Calculated properties

Compound & Space group & Method & Theoretical minimum direct band gap [eV] & Theoretical energy gap including spin-orbit interaction [eV] \\
\hline
Ba$_3$Si$_4$P$_6$ & P2$_1$/m, #11 & hybrid DFT (HSE06) & 1.08 & 1.08 \\